HSE predicts that the N<sub>O</sub>-F<sub>O</sub> complex in InGaZnO<sub>4</sub> (space group P2/m, No. 10) (ordered cation arrangement, most stable geometry at each charge q) (remark: the pair may not be bound; the supercell may bias an open shell's anisotropy; not checked against measurements) has a hydrostatic strain-induced shift in formation energy for charge state q = +3 at ΔV/V = -1.5%, with E<sub>F</sub> at the valence band maximum of 306 meV, a hydrostatic strain-induced shift in formation energy for charge state q = +3 at ΔV/V = +1.5%, with E<sub>F</sub> at the valence band maximum of -309 meV, an E<sub>form</sub>(ε<sub>biax</sub> = -2%) − E<sub>form</sub>(ε<sub>biax</sub> = 0), (001) plane, q = +3, E<sub>F</sub> = E<sub>V</sub> of -228 meV, an E<sub>form</sub>(ε<sub>biax</sub> = +2%) − E<sub>form</sub>(ε<sub>biax</sub> = 0), (001) plane, q = +3, E<sub>F</sub> = E<sub>V</sub> of 143 meV, a formation energy relative to the unstrained crystal at -1% strain under [100] uniaxial stress, charge +3, Fermi energy at the valence band edge of -5 meV and a formation energy relative to the unstrained crystal at +1% strain under [100] uniaxial stress, charge +3, Fermi energy at the valence band edge of -2 meV.

HSE predicts that a vacancy of Mg in MgO (space group Fm-3m) (in its lowest form at each charge) (remark: not checked against measurements) has a hydrostatic strain-induced shift in formation energy for charge state q = -2 at ΔV/V = -1.5%, with E<sub>F</sub> at the valence band maximum of 70 meV, a hydrostatic strain-induced shift in formation energy for charge state q = -2 at ΔV/V = +1.5%, with E<sub>F</sub> at the valence band maximum of -74 meV, a change in defect formation energy at -2% biaxial strain in the (001) plane, most favorable orientation, charge state -2, Fermi level at the VBM of -11 meV, a change in defect formation energy at +2% biaxial strain in the (001) plane, most favorable orientation, charge state -2, Fermi level at the VBM of -223 meV, a formation enthalpy change of the defect in charge state -2 with uniaxial loading along [110] to -1% strain, preferred orientation, Fermi energy at the valence-band edge of -38 meV and a formation enthalpy change of the defect in charge state -2 with uniaxial loading along [110] to +1% strain, preferred orientation, Fermi energy at the valence-band edge of -126 meV.

GGA-PBEsol predicts that Ti<sub>Nb</sub> in body-centered cubic Nb (remark: this method makes the host too soft in shear; a doubtful electronic state; this method missed its lab check) has a ΔE^f (hydrostatic, ΔV/V<sub>0</sub> = -1.5%) of -20 meV, a ΔE^f (hydrostatic, ΔV/V<sub>0</sub> = +1.5%) of 17 meV, a change in defect formation energy at -2% biaxial strain in the (110) plane of -9 meV, a change in defect formation energy at +2% biaxial strain in the (110) plane of 19 meV, a change in defect formation energy at -1% strain under uniaxial stress along [100] of -4 meV and a change in defect formation energy at +1% strain under uniaxial stress along [100] of 3 meV.

GGA-PBEsol gives Ti on Ni's site in B2 NiAl (space group Pm-3m) (remark: not checked against measurements) a ΔE^f (hydrostatic, ΔV/V<sub>0</sub> = -1.5%) of 151 meV, a ΔE^f (hydrostatic, ΔV/V<sub>0</sub> = +1.5%) of -147 meV, a change in defect formation energy at -2% biaxial strain in the (001) plane of 54 meV, a change in defect formation energy at +2% biaxial strain in the (001) plane of -219 meV, a change in defect formation energy at -1% strain under uniaxial stress along [100] of 12 meV and a change in defect formation energy at +1% strain under uniaxial stress along [100] of -29 meV.

HSE gives the H<sub>i</sub>-Si<sub>In</sub> complex in CuAu-I ordered In<sub>0.5</sub>Ga<sub>0.5</sub>As (alloy with ordered site occupancies, energetically preferred defect structure taken separately for each charge) (remark: not checked against measurements) a hydrostatic strain-induced shift in formation energy for charge state q = 0 at ΔV/V = -1.5% of -77 meV, a hydrostatic strain-induced shift in formation energy for charge state q = 0 at ΔV/V = +1.5% of 70 meV, an E<sub>form</sub>(ε<sub>biax</sub> = -2%) − E<sub>form</sub>(ε<sub>biax</sub> = 0), (001) plane, q = 0 of -94 meV, an E<sub>form</sub>(ε<sub>biax</sub> = +2%) − E<sub>form</sub>(ε<sub>biax</sub> = 0), (001) plane, q = 0 of 91 meV, a formation energy at -1% strain under uniaxial stress along [100] (tetragonal axes) relative to the unstrained crystal, charge state 0, energetically most favourable orientation of -28 meV and a formation energy at +1% strain under uniaxial stress along [100] (tetragonal axes) relative to the unstrained crystal, charge state 0, energetically most favourable orientation of 16 meV.

HSE predicts that Li<sub>Al</sub> in α-Al<sub>2</sub>O<sub>3</sub> (lowest formation energy configuration for each q) (remark: the supercell may bias an open shell's anisotropy; not checked against measurements) has a hydrostatic strain-induced shift in formation energy for charge state q = -1 at ΔV/V = -1.5%, with E<sub>F</sub> at the valence band maximum of 93 meV, a hydrostatic strain-induced shift in formation energy for charge state q = -1 at ΔV/V = +1.5%, with E<sub>F</sub> at the valence band maximum of -102 meV, an E<sub>form</sub>(ε<sub>biax</sub> = -2%) − E<sub>form</sub>(ε<sub>biax</sub> = 0), (001) plane, q = -1, E<sub>F</sub> = E<sub>V</sub> of 108 meV, an E<sub>form</sub>(ε<sub>biax</sub> = +2%) − E<sub>form</sub>(ε<sub>biax</sub> = 0), (001) plane, q = -1, E<sub>F</sub> = E<sub>V</sub> of -411 meV, a formation enthalpy change of the defect in charge state -1 with uniaxial loading along [100] to -1% strain, preferred orientation, Fermi energy at the valence-band edge of 18 meV and a formation enthalpy change of the defect in charge state -1 with uniaxial loading along [100] to +1% strain, preferred orientation, Fermi energy at the valence-band edge of -72 meV.

HSE gives the Va<sub>Al</sub>-Mg<sub>Al</sub> complex in wurtzite AlN (lowest formation energy configuration for each q) (remark: the spin is unsure; not checked against measurements) a hydrostatic strain-induced shift in formation energy for charge state q = -1 at ΔV/V = -1.5%, with E<sub>F</sub> at the valence band maximum of 171 meV, a hydrostatic strain-induced shift in formation energy for charge state q = -1 at ΔV/V = +1.5%, with E<sub>F</sub> at the valence band maximum of -187 meV, an E<sub>form</sub>(ε<sub>biax</sub> = -2%) − E<sub>form</sub>(ε<sub>biax</sub> = 0), (001) plane, q = -1, E<sub>F</sub> = E<sub>V</sub> of 500 meV, an E<sub>form</sub>(ε<sub>biax</sub> = +2%) − E<sub>form</sub>(ε<sub>biax</sub> = 0), (001) plane, q = -1, E<sub>F</sub> = E<sub>V</sub> of -654 meV, a formation enthalpy change of the defect in charge state -1 with uniaxial loading along [100] to -1% strain, preferred orientation, Fermi energy at the valence-band edge of 98 meV and a formation enthalpy change of the defect in charge state -1 with uniaxial loading along [100] to +1% strain, preferred orientation, Fermi energy at the valence-band edge of -118 meV.

GGA-PBEsol predicts that Co on Ru's site in B2 RuAl (space group Pm-3m) (remark: not checked against measurements) has a ΔE^f (hydrostatic, ΔV/V<sub>0</sub> = -1.5%) of -69 meV, a ΔE^f (hydrostatic, ΔV/V<sub>0</sub> = +1.5%) of 64 meV, a change in defect formation energy at -2% biaxial strain in the (001) plane of -108 meV, a change in defect formation energy at +2% biaxial strain in the (001) plane of 80 meV, a change in defect formation energy at -1% strain under uniaxial stress along [100] of -17 meV and a change in defect formation energy at +1% strain under uniaxial stress along [100] of 14 meV.

HSE predicts that Ge on P's site in zinc-blende GaP (space group F-43m) (in its lowest form at each charge) (remark: not checked against measurements) has a hydrostatic strain-induced shift in formation energy for charge state q = 0 at ΔV/V = -1.5% of 56 meV, a hydrostatic strain-induced shift in formation energy for charge state q = 0 at ΔV/V = +1.5% of -56 meV, a formation energy shift for q = 0 under -2% in-plane biaxial strain on (001), energetically preferred orientation of 16 meV, a formation energy shift for q = 0 under +2% in-plane biaxial strain on (001), energetically preferred orientation of -142 meV, a ΔE<sub>form</sub> (-1% strain, uniaxial stress ∥ [110], q = 0, most stable orientation) of -20 meV and a ΔE<sub>form</sub> (+1% strain, uniaxial stress ∥ [110], q = 0, most stable orientation) of -40 meV.

HSE gives the H<sub>i</sub>-H<sub>i</sub> complex in zircon-type HfSiO<sub>4</sub> (lowest formation energy configuration for each q) (remark: not checked against measurements) a hydrostatic strain-induced shift in formation energy for charge state q = 0 at ΔV/V = -1.5% of 74 meV, a hydrostatic strain-induced shift in formation energy for charge state q = 0 at ΔV/V = +1.5% of -77 meV, an E<sub>form</sub>(ε<sub>biax</sub> = -2%) − E<sub>form</sub>(ε<sub>biax</sub> = 0), (001) plane, q = 0 of 211 meV, an E<sub>form</sub>(ε<sub>biax</sub> = +2%) − E<sub>form</sub>(ε<sub>biax</sub> = 0), (001) plane, q = 0 of -229 meV, a ΔE<sub>form</sub> (-1% strain, uniaxial stress ∥ [100], q = 0, most stable orientation) of 49 meV and a ΔE<sub>form</sub> (+1% strain, uniaxial stress ∥ [100], q = 0, most stable orientation) of -56 meV.

HSE predicts that Ir on Si's site in alpha-quartz SiO2 (space group P3221) (in its lowest form at each charge) (remark: not checked against measurements) has a hydrostatic strain-induced shift in formation energy for charge state q = +1 at ΔV/V = -1.5%, with E<sub>F</sub> at the valence band maximum of -2 meV, a hydrostatic strain-induced shift in formation energy for charge state q = +1 at ΔV/V = +1.5%, with E<sub>F</sub> at the valence band maximum of 10 meV, an E<sub>form</sub>(ε<sub>biax</sub> = -2%) − E<sub>form</sub>(ε<sub>biax</sub> = 0), (001) plane, q = +1, E<sub>F</sub> = E<sub>V</sub> of -64 meV, an E<sub>form</sub>(ε<sub>biax</sub> = +2%) − E<sub>form</sub>(ε<sub>biax</sub> = 0), (001) plane, q = +1, E<sub>F</sub> = E<sub>V</sub> of 93 meV, a formation enthalpy change of the defect in charge state +1 with uniaxial loading along [100] to -1% strain, preferred orientation, Fermi energy at the valence-band edge of -50 meV and a formation enthalpy change of the defect in charge state +1 with uniaxial loading along [100] to +1% strain, preferred orientation, Fermi energy at the valence-band edge of 12 meV.

HSE gives Ru<sub>i</sub> in 4H-SiC (lowest formation energy configuration for each q) (remark: not checked against measurements) a hydrostatic strain-induced shift in formation energy for charge state q = +2 at ΔV/V = -1.5%, with E<sub>F</sub> at the valence band maximum of 242 meV, a hydrostatic strain-induced shift in formation energy for charge state q = +2 at ΔV/V = +1.5%, with E<sub>F</sub> at the valence band maximum of -231 meV, an E<sub>form</sub>(ε<sub>biax</sub> = -2%) − E<sub>form</sub>(ε<sub>biax</sub> = 0), (001) plane, q = +2, E<sub>F</sub> = E<sub>V</sub> of 886 meV, an E<sub>form</sub>(ε<sub>biax</sub> = +2%) − E<sub>form</sub>(ε<sub>biax</sub> = 0), (001) plane, q = +2, E<sub>F</sub> = E<sub>V</sub> of -464 meV, a formation enthalpy change of the defect in charge state +2 with uniaxial loading along [100] to -1% strain, preferred orientation, Fermi energy at the valence-band edge of 273 meV and a formation enthalpy change of the defect in charge state +2 with uniaxial loading along [100] to +1% strain, preferred orientation, Fermi energy at the valence-band edge of -61 meV.

GGA-PBEsol predicts that Sb on Ti's site in rock-salt TiN (space group Fm-3m) (remark: not checked against measurements) has a ΔE^f (hydrostatic, ΔV/V<sub>0</sub> = -1.5%) of 239 meV, a ΔE^f (hydrostatic, ΔV/V<sub>0</sub> = +1.5%) of -238 meV, a change in defect formation energy at -2% biaxial strain in the (001) plane of 509 meV, a change in defect formation energy at +2% biaxial strain in the (001) plane of -505 meV, a change in defect formation energy at -1% strain under uniaxial stress along [100] of 106 meV and a change in defect formation energy at +1% strain under uniaxial stress along [100] of -106 meV.

HSE gives Se<sub>Si</sub> in zinc-blende Si<sub>0.5</sub>Ge<sub>0.5</sub> (space group F-43m, No. 216) (alloy with ordered site occupancies, energetically preferred defect structure taken separately for each charge) (remark: not checked against measurements) a hydrostatic strain-induced shift in formation energy for charge state q = +1 at ΔV/V = -1.5%, with E<sub>F</sub> at the valence band maximum of 74 meV, a hydrostatic strain-induced shift in formation energy for charge state q = +1 at ΔV/V = +1.5%, with E<sub>F</sub> at the valence band maximum of -74 meV, an E<sub>form</sub>(ε<sub>biax</sub> = -2%) − E<sub>form</sub>(ε<sub>biax</sub> = 0), (001) plane, q = +1, E<sub>F</sub> = E<sub>V</sub> of 202 meV, an E<sub>form</sub>(ε<sub>biax</sub> = +2%) − E<sub>form</sub>(ε<sub>biax</sub> = 0), (001) plane, q = +1, E<sub>F</sub> = E<sub>V</sub> of 24 meV, a formation energy relative to the unstrained crystal at -1% strain under [110] uniaxial stress, charge +1, Fermi energy at the valence band edge of 96 meV and a formation energy relative to the unstrained crystal at +1% strain under [110] uniaxial stress, charge +1, Fermi energy at the valence band edge of 4 meV.

GGA-PBEsol predicts that Ir<sub>Mo</sub> in body-centered cubic Mo (remark: this method missed its lab check) has a ΔE^f (hydrostatic, ΔV/V<sub>0</sub> = -1.5%) of -34 meV, a ΔE^f (hydrostatic, ΔV/V<sub>0</sub> = +1.5%) of 34 meV, a change in defect formation energy at -2% biaxial strain in the (110) plane of -48 meV, a change in defect formation energy at +2% biaxial strain in the (110) plane of 47 meV, a change in defect formation energy at -1% strain under uniaxial stress along [100] of -15 meV and a change in defect formation energy at +1% strain under uniaxial stress along [100] of 7 meV.

HSE predicts that Ga<sub>Hf</sub> in ordered Hf<sub>0.5</sub>Zr<sub>0.5</sub>O<sub>2</sub> (space group Pc, No. 7) (alloy with ordered site occupancies, energetically preferred defect structure taken separately for each charge) (remark: not checked against measurements) has a hydrostatic strain-induced shift in formation energy for charge state q = -1 at ΔV/V = -1.5%, with E<sub>F</sub> at the valence band maximum of -9 meV, a hydrostatic strain-induced shift in formation energy for charge state q = -1 at ΔV/V = +1.5%, with E<sub>F</sub> at the valence band maximum of -2 meV, an E<sub>form</sub>(ε<sub>biax</sub> = -2%) − E<sub>form</sub>(ε<sub>biax</sub> = 0), (001) plane, q = -1, E<sub>F</sub> = E<sub>V</sub> of -88 meV, an E<sub>form</sub>(ε<sub>biax</sub> = +2%) − E<sub>form</sub>(ε<sub>biax</sub> = 0), (001) plane, q = -1, E<sub>F</sub> = E<sub>V</sub> of -62 meV, a formation energy relative to the unstrained crystal at -1% strain under [100] uniaxial stress, charge -1, Fermi energy at the valence band edge of -3 meV and a formation energy relative to the unstrained crystal at +1% strain under [100] uniaxial stress, charge -1, Fermi energy at the valence band edge of -12 meV.

HSE gives Sb on Si's site in Si2N2O (space group Cmc21) (in its lowest form at each charge) (remark: not checked against measurements) a hydrostatic strain-induced shift in formation energy for charge state q = -1 at ΔV/V = -1.5%, with E<sub>F</sub> at the valence band maximum of 205 meV, a hydrostatic strain-induced shift in formation energy for charge state q = -1 at ΔV/V = +1.5%, with E<sub>F</sub> at the valence band maximum of -201 meV, an E<sub>form</sub>(ε<sub>biax</sub> = -2%) − E<sub>form</sub>(ε<sub>biax</sub> = 0), (001) plane, q = -1, E<sub>F</sub> = E<sub>V</sub> of 561 meV, an E<sub>form</sub>(ε<sub>biax</sub> = +2%) − E<sub>form</sub>(ε<sub>biax</sub> = 0), (001) plane, q = -1, E<sub>F</sub> = E<sub>V</sub> of -541 meV, a formation energy relative to the unstrained crystal at -1% strain under [100] uniaxial stress, charge -1, Fermi energy at the valence band edge of 162 meV and a formation energy relative to the unstrained crystal at +1% strain under [100] uniaxial stress, charge -1, Fermi energy at the valence band edge of -172 meV.

HSE gives the O<sub>N</sub>-C<sub>N</sub> complex in c-BN (lowest formation energy configuration for each q) (remark: not checked against measurements) a hydrostatic strain-induced shift in formation energy for charge state q = +1 at ΔV/V = -1.5%, with E<sub>F</sub> at the valence band maximum of 94 meV, a hydrostatic strain-induced shift in formation energy for charge state q = +1 at ΔV/V = +1.5%, with E<sub>F</sub> at the valence band maximum of -95 meV, a change in defect formation energy at -2% biaxial strain in the (001) plane, most favorable orientation, charge state +1, Fermi level at the VBM of 181 meV, a change in defect formation energy at +2% biaxial strain in the (001) plane, most favorable orientation, charge state +1, Fermi level at the VBM of -86 meV, a formation enthalpy change of the defect in charge state +1 with uniaxial loading along [110] to -1% strain, preferred orientation, Fermi energy at the valence-band edge of 52 meV and a formation enthalpy change of the defect in charge state +1 with uniaxial loading along [110] to +1% strain, preferred orientation, Fermi energy at the valence-band edge of -21 meV.

GGA-PBEsol gives Fe on Ta's site in theta-TaN (space group P-6m2) (remark: not checked against measurements) a ΔE^f (hydrostatic, ΔV/V<sub>0</sub> = -1.5%) of -114 meV, a ΔE^f (hydrostatic, ΔV/V<sub>0</sub> = +1.5%) of 102 meV, a change in defect formation energy at -2% biaxial strain in the (001) plane of -149 meV, a change in defect formation energy at +2% biaxial strain in the (001) plane of 61 meV, a change in defect formation energy at -1% strain under uniaxial stress along [100] of -18 meV and a change in defect formation energy at +1% strain under uniaxial stress along [100] of 19 meV.

HSE predicts that the F<sub>i</sub>-Si<sub>Hf</sub> complex in monoclinic HfO<sub>2</sub> (space group P2<sub>1</sub>/c, No. 14) (lowest formation energy configuration for each q) (remark: not checked against measurements) has a hydrostatic strain-induced shift in formation energy for charge state q = -1 at ΔV/V = -1.5%, with E<sub>F</sub> at the valence band maximum of 317 meV, a hydrostatic strain-induced shift in formation energy for charge state q = -1 at ΔV/V = +1.5%, with E<sub>F</sub> at the valence band maximum of -287 meV, an E<sub>form</sub>(ε<sub>biax</sub> = -2%) − E<sub>form</sub>(ε<sub>biax</sub> = 0), (001) plane, q = -1, E<sub>F</sub> = E<sub>V</sub> of 244 meV, an E<sub>form</sub>(ε<sub>biax</sub> = +2%) − E<sub>form</sub>(ε<sub>biax</sub> = 0), (001) plane, q = -1, E<sub>F</sub> = E<sub>V</sub> of -398 meV, a formation energy relative to the unstrained crystal at -1% strain under [100] uniaxial stress, charge -1, Fermi energy at the valence band edge of 126 meV and a formation energy relative to the unstrained crystal at +1% strain under [100] uniaxial stress, charge -1, Fermi energy at the valence band edge of -132 meV.

HSE gives Ge on Ga's site next to a vacancy of N in wurtzite GaN (space group P63mc) (in its lowest form at each charge) (remark: the pair may not be bound; not checked against measurements) a hydrostatic strain-induced shift in formation energy for charge state q = +2 at ΔV/V = -1.5%, with E<sub>F</sub> at the valence band maximum of 18 meV, a hydrostatic strain-induced shift in formation energy for charge state q = +2 at ΔV/V = +1.5%, with E<sub>F</sub> at the valence band maximum of -31 meV, an E<sub>form</sub>(ε<sub>biax</sub> = -2%) − E<sub>form</sub>(ε<sub>biax</sub> = 0), (001) plane, q = +2, E<sub>F</sub> = E<sub>V</sub> of 101 meV, an E<sub>form</sub>(ε<sub>biax</sub> = +2%) − E<sub>form</sub>(ε<sub>biax</sub> = 0), (001) plane, q = +2, E<sub>F</sub> = E<sub>V</sub> of 73 meV, a formation enthalpy change of the defect in charge state +2 with uniaxial loading along [100] to -1% strain, preferred orientation, Fermi energy at the valence-band edge of 91 meV and a formation enthalpy change of the defect in charge state +2 with uniaxial loading along [100] to +1% strain, preferred orientation, Fermi energy at the valence-band edge of 36 meV.

HSE predicts that Pd<sub>Zr</sub> in monoclinic ZrO<sub>2</sub> (space group P2<sub>1</sub>/c, No. 14) (lowest formation energy configuration for each q) (remark: not checked against measurements) has a hydrostatic strain-induced shift in formation energy for charge state q = -2 at ΔV/V = -1.5%, with E<sub>F</sub> at the valence band maximum of 85 meV, a hydrostatic strain-induced shift in formation energy for charge state q = -2 at ΔV/V = +1.5%, with E<sub>F</sub> at the valence band maximum of -81 meV, an E<sub>form</sub>(ε<sub>biax</sub> = -2%) − E<sub>form</sub>(ε<sub>biax</sub> = 0), (001) plane, q = -2, E<sub>F</sub> = E<sub>V</sub> of 534 meV, an E<sub>form</sub>(ε<sub>biax</sub> = +2%) − E<sub>form</sub>(ε<sub>biax</sub> = 0), (001) plane, q = -2, E<sub>F</sub> = E<sub>V</sub> of -366 meV, a formation energy relative to the unstrained crystal at -1% strain under [100] uniaxial stress, charge -2, Fermi energy at the valence band edge of 64 meV and a formation energy relative to the unstrained crystal at +1% strain under [100] uniaxial stress, charge -2, Fermi energy at the valence band edge of -75 meV.

HSE gives interstitial Si in diamond cubic Si (space group Fd-3m) (in its lowest form at each charge) a hydrostatic strain-induced shift in formation energy for charge state q = +2 at ΔV/V = -1.5%, with E<sub>F</sub> at the valence band maximum of 117 meV, a hydrostatic strain-induced shift in formation energy for charge state q = +2 at ΔV/V = +1.5%, with E<sub>F</sub> at the valence band maximum of -113 meV, a change in defect formation energy at -2% biaxial strain in the (001) plane, most favorable orientation, charge state +2, Fermi level at the VBM of 375 meV, a change in defect formation energy at +2% biaxial strain in the (001) plane, most favorable orientation, charge state +2, Fermi level at the VBM of 137 meV, a formation enthalpy change of the defect in charge state +2 with uniaxial loading along [110] to -1% strain, preferred orientation, Fermi energy at the valence-band edge of 191 meV and a formation enthalpy change of the defect in charge state +2 with uniaxial loading along [110] to +1% strain, preferred orientation, Fermi energy at the valence-band edge of 32 meV.

GGA-PBEsol gives Mo<sub>Co</sub> in CaF2-type CoSi<sub>2</sub> (remark: not checked against measurements) a ΔE^f (hydrostatic, ΔV/V<sub>0</sub> = -1.5%) of 179 meV, a ΔE^f (hydrostatic, ΔV/V<sub>0</sub> = +1.5%) of -174 meV, a formation energy relative to the unstrained crystal at -2% biaxial strain in the (001) plane, most stable orientation of -18 meV, a formation energy relative to the unstrained crystal at +2% biaxial strain in the (001) plane, most stable orientation of -542 meV, a change in defect formation energy at -1% strain under uniaxial stress along [100], most favorable orientation of -93 meV and a change in defect formation energy at +1% strain under uniaxial stress along [100], most favorable orientation of -88 meV.

HSE predicts that H<sub>i</sub> in alpha-BeO (lowest formation energy configuration for each q) (remark: not checked against measurements) has a hydrostatic strain-induced shift in formation energy for charge state q = +1 at ΔV/V = -1.5%, with E<sub>F</sub> at the valence band maximum of 98 meV, a hydrostatic strain-induced shift in formation energy for charge state q = +1 at ΔV/V = +1.5%, with E<sub>F</sub> at the valence band maximum of -98 meV, an E<sub>form</sub>(ε<sub>biax</sub> = -2%) − E<sub>form</sub>(ε<sub>biax</sub> = 0), (001) plane, q = +1, E<sub>F</sub> = E<sub>V</sub> of 168 meV, an E<sub>form</sub>(ε<sub>biax</sub> = +2%) − E<sub>form</sub>(ε<sub>biax</sub> = 0), (001) plane, q = +1, E<sub>F</sub> = E<sub>V</sub> of -55 meV, a formation energy relative to the unstrained crystal at -1% strain under [100] uniaxial stress, charge +1, Fermi energy at the valence band edge of 25 meV and a formation energy relative to the unstrained crystal at +1% strain under [100] uniaxial stress, charge +1, Fermi energy at the valence band edge of -9 meV.

GGA-PBEsol predicts that Mo<sub>Si</sub> in alpha-MoSi<sub>2</sub> (space group I4/mmm, No. 139) (remark: not checked against measurements) has a ΔE^f (hydrostatic, ΔV/V<sub>0</sub> = -1.5%) of 134 meV, a ΔE^f (hydrostatic, ΔV/V<sub>0</sub> = +1.5%) of -129 meV, a change in defect formation energy at -2% biaxial strain in the (001) plane of 178 meV, a change in defect formation energy at +2% biaxial strain in the (001) plane of -263 meV, a change in defect formation energy at -1% strain under uniaxial stress along [100] of 20 meV and a change in defect formation energy at +1% strain under uniaxial stress along [100] of -67 meV.

HSE predicts that Va<sub>Si</sub> in zircon (ZrSiO<sub>4</sub>) (lowest formation energy configuration for each q) (remark: the same atoms are lower as another defect; a doubtful state; the supercell may bias an open shell's anisotropy; not checked against measurements) has a hydrostatic strain-induced shift in formation energy for charge state q = 0 at ΔV/V = -1.5% of 91 meV, a hydrostatic strain-induced shift in formation energy for charge state q = 0 at ΔV/V = +1.5% of -119 meV, an E<sub>form</sub>(ε<sub>biax</sub> = -2%) − E<sub>form</sub>(ε<sub>biax</sub> = 0), (001) plane, q = 0 of 164 meV, an E<sub>form</sub>(ε<sub>biax</sub> = +2%) − E<sub>form</sub>(ε<sub>biax</sub> = 0), (001) plane, q = 0 of -292 meV, a ΔE<sub>form</sub> (-1% strain, uniaxial stress ∥ [100], q = 0, most stable orientation) of 35 meV and a ΔE<sub>form</sub> (+1% strain, uniaxial stress ∥ [100], q = 0, most stable orientation) of -74 meV.

HSE gives the N<sub>O</sub>-N<sub>O</sub> complex in B4 ZnO (lowest formation energy configuration for each q) (remark: the pair may not be bound; not checked against measurements) a hydrostatic strain-induced shift in formation energy for charge state q = -2 at ΔV/V = -1.5%, with E<sub>F</sub> at the valence band maximum of 32 meV, a hydrostatic strain-induced shift in formation energy for charge state q = -2 at ΔV/V = +1.5%, with E<sub>F</sub> at the valence band maximum of -36 meV, an E<sub>form</sub>(ε<sub>biax</sub> = -2%) − E<sub>form</sub>(ε<sub>biax</sub> = 0), (001) plane, q = -2, E<sub>F</sub> = E<sub>V</sub> of 10 meV, an E<sub>form</sub>(ε<sub>biax</sub> = +2%) − E<sub>form</sub>(ε<sub>biax</sub> = 0), (001) plane, q = -2, E<sub>F</sub> = E<sub>V</sub> of -31 meV, a formation enthalpy change of the defect in charge state -2 with uniaxial loading along [100] to -1% strain, preferred orientation, Fermi energy at the valence-band edge of -35 meV and a formation enthalpy change of the defect in charge state -2 with uniaxial loading along [100] to +1% strain, preferred orientation, Fermi energy at the valence-band edge of -42 meV.

HSE predicts that interstitial H next to interstitial H in cubic Sc2O3 (space group Ia-3) (in its lowest form at each charge) (remark: the pair may not be bound; not checked against measurements) has a hydrostatic strain-induced shift in formation energy for charge state q = +2 at ΔV/V = -1.5%, with E<sub>F</sub> at the valence band maximum of 98 meV, a hydrostatic strain-induced shift in formation energy for charge state q = +2 at ΔV/V = +1.5%, with E<sub>F</sub> at the valence band maximum of -99 meV, a change in defect formation energy at -2% biaxial strain in the (001) plane, most favorable orientation, charge state +2, Fermi level at the VBM of 232 meV, a change in defect formation energy at +2% biaxial strain in the (001) plane, most favorable orientation, charge state +2, Fermi level at the VBM of -39 meV, a formation enthalpy change of the defect in charge state +2 with uniaxial loading along [110] to -1% strain, preferred orientation, Fermi energy at the valence-band edge of 45 meV and a formation enthalpy change of the defect in charge state +2 with uniaxial loading along [110] to +1% strain, preferred orientation, Fermi energy at the valence-band edge of -25 meV.

HSE gives W<sub>C</sub> in C (space group Fd-3m, No. 227) (lowest formation energy configuration for each q) a hydrostatic strain-induced shift in formation energy for charge state q = -1 at ΔV/V = -1.5%, with E<sub>F</sub> at the valence band maximum of 682 meV, a hydrostatic strain-induced shift in formation energy for charge state q = -1 at ΔV/V = +1.5%, with E<sub>F</sub> at the valence band maximum of -666 meV, a change in defect formation energy at -2% biaxial strain in the (001) plane, most favorable orientation, charge state -1, Fermi level at the VBM of 1320 meV, a change in defect formation energy at +2% biaxial strain in the (001) plane, most favorable orientation, charge state -1, Fermi level at the VBM of -1916 meV, a formation enthalpy change of the defect in charge state -1 with uniaxial loading along [110] to -1% strain, preferred orientation, Fermi energy at the valence-band edge of 304 meV and a formation enthalpy change of the defect in charge state -1 with uniaxial loading along [110] to +1% strain, preferred orientation, Fermi energy at the valence-band edge of -476 meV.

GGA-PBEsol predicts that Ag on Cu's site in Cu (space group Fm-3m) (remark: this method missed its lab check) has a ΔE^f (hydrostatic, ΔV/V<sub>0</sub> = -1.5%) of 94 meV, a ΔE^f (hydrostatic, ΔV/V<sub>0</sub> = +1.5%) of -90 meV, a change in defect formation energy at -2% biaxial strain in the (111) plane of 171 meV, a change in defect formation energy at +2% biaxial strain in the (111) plane of -144 meV, a change in defect formation energy at -1% strain under uniaxial stress along [100] of 11 meV and a change in defect formation energy at +1% strain under uniaxial stress along [100] of -10 meV.

HSE gives As<sub>B</sub> in zinc-blende BAs (lowest formation energy configuration for each q) (remark: not checked against measurements) a hydrostatic strain-induced shift in formation energy for charge state q = +1 at ΔV/V = -1.5%, with E<sub>F</sub> at the valence band maximum of 243 meV, a hydrostatic strain-induced shift in formation energy for charge state q = +1 at ΔV/V = +1.5%, with E<sub>F</sub> at the valence band maximum of -238 meV, an E<sub>form</sub>(ε<sub>biax</sub> = -2%) − E<sub>form</sub>(ε<sub>biax</sub> = 0), (001) plane, q = +1, E<sub>F</sub> = E<sub>V</sub> of 585 meV, an E<sub>form</sub>(ε<sub>biax</sub> = +2%) − E<sub>form</sub>(ε<sub>biax</sub> = 0), (001) plane, q = +1, E<sub>F</sub> = E<sub>V</sub> of -306 meV, a formation energy relative to the unstrained crystal at -1% strain under [110] uniaxial stress, charge +1, Fermi energy at the valence band edge of 181 meV and a formation energy relative to the unstrained crystal at +1% strain under [110] uniaxial stress, charge +1, Fermi energy at the valence band edge of -86 meV.